Computed values

CaLaFeO4 in #20; r2SCAN+U; highest spin moment in any atom-centred sphere 3.86 μ_B; average spin splitting in the highest 1 eV of occupied states 0.022 eV; average spin splitting within 1 eV above the conduction band minimum 0.010 eV; E(best non-AM order) − E(best AM order) 0.2 meV per magnetic atom
Sr2Pd6In in C2/m; r2SCAN; σ_abs/V for a small spherical nanoparticle in water at λ = 400–700 nm 21 μm²/μm³; σ_abs/V for a small spherical nanoparticle in water at λ = 700–1350 nm 5.8 μm²/μm³
TaPdP2 in #62; r2SCAN; computed band gap 0.00 eV
Ca2SiSe4 in #11; r2SCAN+rVV10; electron band mass 0.60 m₀
Th(NO3)2(OH)2·2H2O in #15; r2SCAN+rVV10; formation energy per atom -1.32 eV atom⁻¹
Ni5Rh2Pt5 in #12; r2SCAN; formation energy per atom -0.08 eV atom⁻¹
ScPd2Cu2 in C2/m; r2SCAN; Fermi-level DOS projected onto Sc 3d orbitals (per eV per Sc atom) 0.76; Fermi-level DOS projected onto Pd 4d orbitals (per eV per Pd atom) 0.22; Fermi-level DOS projected onto Cu 3d orbitals (per eV per Cu atom) 0.099
Zr6BBi2 in #189; r2SCAN; DOS at E_F 0.32 per eV per atom
Cs2AgZn(SCN)5 in #31; r2SCAN; b-axis hole effective mass 0.52 m₀; a-axis hole effective mass 28 m₀
RbSrVCl6 in #149; r2SCAN+U+rVV10; magnetic moment at the V site 1.76 μ_B
Y2PdGeSi in #12; r2SCAN; Pd-site V_zz 4.92 ×10²¹ V/m²; EFG asymmetry (Pd) 0.21; absolute value of eQV_zz/h at the palladium nucleus 78.5 MHz; position of the highest-frequency peak in the palladium NQR spectrum 23.3 MHz; Ge-site V_zz 10.0 ×10²¹ V/m²; EFG asymmetry (Ge) 0.79
Ag6InSb in Pmm2; r2SCAN; D(E_F) with spin-orbit interaction 0.27 per eV per atom
C28H10F10 in #2; r2SCAN+rVV10; formation energy per atom -0.28 eV atom⁻¹
TaNi8 in #139; r2SCAN (remark: metallic, and in good metals electrons carry most of the heat); bulk modulus divided by modulus of rigidity 2.39; longitudinal wave speed c_L 5.75 km s⁻¹; transverse speed of sound 2.98 km s⁻¹; Debye-averaged speed of sound 3.34 km s⁻¹; Debye temperature θ_D 445 K; minimal lattice thermal conductivity (k_min) 1.3 W m⁻¹ K⁻¹
Sr3Fe3N5 in P-1; r2SCAN; energy offset ΔE to the next same-spin valence band 0.18 eV
ZrTaAs in #139; r2SCAN; first-neighbor distance r(Ta–Ta) 2.76 Å; NN Zr–As separation 2.77 Å